Calculated properties

Calculations on Nb3CN2 (space group P-6m2) with PBEsol yield a DOS near EF (about ±0.4 eV) of 0.390 states/eV per atom.
Calculations on Pd4Si3Ge (space group Pm) with r2SCAN yield a DOS near EF (about ±0.4 eV) of 0.248 states/eV per atom.
Calculations on the Zn_Ge defect in Cu2LaGe2 (space group I4/mmm) (1 out of 10) with PBEsol yield a DOS near EF (about ±0.4 eV) of 0.331 states/eV per atom.
With PBEsol, we obtain for Pb substituting for Ga (9-fold site) in Ti5Ga4 (space group P63/mcm) (1 in 16) a DOS near EF (about ±0.4 eV) of 1.006 states/eV per atom.
Calculations on Pd substituting for Ag in Ag (space group Fm-3m) (1 in 27) with PBEsol (remark: doubtful: the k-mesh, or the interpolation on it, may be too coarse) yield a DOS near EF (about ±0.4 eV) of 0.333 states/eV per atom.
With PBEsol, we obtain for the P_N defect in B1 ZrN (doped with 25% phosphorus) a DOS near EF (about ±0.4 eV) of 0.379 states/eV per atom.
Calculations on the neutral Va_N defect in MoZrN2 (space group P-6m2) (36 atoms per supercell) with PBEsol yield a DOS near EF (about ±0.4 eV) of 0.319 states/eV per atom.
With WC, we obtain for Ni3Pt3Fe2 (space group P4mm) a DOS near EF (about ±0.4 eV) of 0.920 states/eV per atom, an electron spin polarization in an energy window around EF of -48.27 % and a highest spin moment of any atom of 3.047 μB.
Calculations on the neutral O_i defect in Sn2SiGe3 (space group P3m1) (24 atoms per supercell) with PBEsol yield a DOS near EF (about ±0.4 eV) of 0.067 states/eV per atom.
With PW91, we obtain for the S_P defect in CuBaP (space group P6_3/mmc) (1 out of 8) (remark: doubtful) a DOS near EF (about ±0.4 eV) of 0.251 states/eV per atom.
With r2SCAN, we obtain for the Sb_Sn defect (site 1 of 3) in ordered Sn0.375Si0.625 (space group R3m) (doped with 8.33% antimony and biaxially strained by +1.6% in the (0001) plane) a DOS near EF (about ±0.4 eV) of 0.113 states/eV per atom.
Calculations on NbTiCaBaO6 (space group P4mm) with PBE yield a DOS near EF (about ±0.4 eV) of 0.214 states/eV per atom.